Q: What does MS-PBEl give for a neutral Ta-on-Nb antisite in Ti5Ta2Nb (Fmm2, #42) (32-atom host supercell, chemical potentials taken from the elemental phases) (remark: doubtful: it includes the strain energy of another functional's geometry)?
A: The ΔEf is 0.01 eV.

Q: What does PBEsol give for a Mg substitutional on In in Ti2In (Cmcm, #63) (substituted fraction x = 1/12)?
A: The DOS near EF (about ±0.4 eV) is 1.141 states/eV per atom.

Q: What does HSE06+D3 give for Mg2NiBr6 (C2/m, #12)?
A: The a is 14.43 Å, the lattice parameter b is 3.774 Å, the unit-cell parameter c is 9.164 Å, the calculated density is 4.093 g/cm³, the mean nearest-neighbour distance is 2.609 Å and the angle β between the conventional lattice vectors a and c is 107.5 degrees.

Q: What does v2-sregTM give for Nb5Si3 (Fmmm, #69)?
A: The DOS near EF (about ±0.4 eV) is 0.420 states/eV per atom.

Task: estimate the MS-B86bl result for a (001)-oriented SrOsO3 surface (C2/m, #12) (16.4 Å thick film) (remark: doubtful: it includes the strain energy of another functional's geometry).
Answer: E_surf 0.90 J/m2

Task: estimate the HISS result for a neutral Ta-site vacancy (next to 4 Mo and 10 Ta) in Ta3Mo (P4/nmm, #129) (32-atom simulation cell).
Answer: DOS near EF (about ±0.4 eV) 0.894 states/eV per atom

Task: estimate the SevenNet-0 (machine-learned potential) result for a (010)-oriented MnFe5Al6 surface (Cmmm, #65) (6.1 Å thick film).
Answer: E_surf 1.69 J/m2

Q: What does optB86b-vdW give for the (001) surface of CuIrS2 (C2/m) (12.2 Å film)?
A: The ionisation energy is 5.08 eV.

Task: estimate the r2SCAN result for a Pd substitutional on Pt in Pt2Ni3 (R-3m, #166) (substituted fraction x = 1/14).
Answer: substitutional energy 0.14 eV

Q: What does HSE06 give for TaAg2 (P6/mmm, #191)?
A: The DOS near EF (about ±0.4 eV) is 0.232 states/eV per atom.

Q: What does MS2 give for a (100)-oriented Li2BaAs2 surface (I4/mmm, #139) (13.5 Å thick film) (remark: doubtful: it includes the strain energy of another functional's geometry)?
A: The E_surf is 0.86 J/m2.

Q: What does HSE06 give for a neutral Co-site vacancy in Hf3Co4Si4 (Immm, #71) (33-atom host supercell, chemical potentials taken from the elemental phases) (remark: doubtful: it includes the strain energy of another functional's geometry)?
A: The ΔEf is 1.37 eV.